Computed values

Compound; Space group; System; experiment; Functional; Result
NiGa₂; I4/mmm; (111) slab, ISPIN = 1; -; r2SCAN meta-GGA; E_vac − EF 4.58 eV
B3 ZnO; -; (110) slab; ZnO (P63mc): ionisation energy = 7.82 eV (photoemission threshold); r2SCAN meta-GGA; ionization potential (IP) 6.08 eV
Cu₃Ag; P4/nmm; -; -; r2SCAN meta-GGA; bulk elastic modulus 140 GPa
YSc₄N₅; R3̄m; -; -; r2SCAN meta-GGA; "elastic shear modulus 155 GPa; modulus of elasticity in tension 370 GPa"
NaSr4GdYAl(BO3)6; P1; -; -; r2SCAN meta-GGA; bulk elastic modulus 89 GPa
Ga₃Al₅Ge₆SiAs₉; Cm; (010) slab; -; r2SCAN meta-GGA; E_vac − EF 4.23 eV
Na₂ZnSnO₄; Pc; -; -; r2SCAN meta-GGA; "D_calc 4.21 g/cc; energy relative to the most stable decomposition products 122 meV per atom; atomization energy per atom 4.01 eV/atom"
Ag₇CuMnGa₇O₈S₈; P1; -; -; r2SCAN meta-GGA; bulk elastic modulus 35 GPa